Computed values

crystal, symmetry, system, theory, remark, γ_surf [J/m2], measured
Heusler TiFe2Sn, Fm-3m, "(110) surface, 4.2 Å film", PBEsol, doubtful, 2.12, -
(001) orthorhombic manganese phosphide surface, Pnma, 8.8 Å film, PBE, -, 1.95, -
Ga2AlN3, P3m1, "(11-20) surface, 6.4 Å film", WC, doubtful: it includes the strain energy of another functional's geometry, 2.13, -
(110) L10 NiPd surface, P4/mmm, 7.5 Å film, MEAM (force field), -, 1.72, -
(010) orthorhombic titanium monosilicide surface, Cmmm, 10.5 Å film, PBEsol, doubtful: it includes the strain energy of another functional's geometry, 1.42, -
(010) monoclinic GeLi₄O₆Si surface, Cm, 14.2 Å film, WC, doubtful: it includes the strain energy of another functional's geometry, 0.71, -
(110) full-Heusler Ga₂IrLi surface, -, 8.5 Å film, PET-OMAD-S (machine-learned potential), -, 0.99, -
(110) Heusler Co₂FeSi surface, -, 5.9 Å film, PBEsol, -, 2.25, -
(11-20) hexagonal HfTi₂ surface, P-6m2, 11.6 Å film, PBE+rVV10L, doubtful: it includes the strain energy of another functional's geometry, 2.17, -
(110) cubic cadmium selenide surface, Fm-3m, 16.0 Å film, PET-OMAD-S (machine-learned potential), -, 0.58, -
(100) orthorhombic IrSSb surface, Pmn2₁, 9.6 Å film, LDA, -, 1.73, -
Co, Fm-3m, "(111) surface, 8.1 Å film", r2SCAN, -, 2.41, Co (Fm-3m): mean surface energy = 1.95 J/m² (solid at melting point)
(0001) beta-tin nitride surface, -, 6.9 Å film, LAK, doubtful: it includes the strain energy of another functional's geometry, 1.79, -
Ti2GaAl, Pmmm, "(110) surface, 6.9 Å film", LDA, doubtful: it includes the strain energy of another functional's geometry, 1.90, -
(001) C49 titanium disilicide surface, Cmcm, 7.1 Å film, PET-MAD-S 1.6 (machine-learned potential), -, 1.86, -
(010) orthorhombic GeIrNiSi surface, Pmc2₁, 5.9 Å film, r2SCAN, doubtful: it includes the strain energy of another functional's geometry, 2.62, -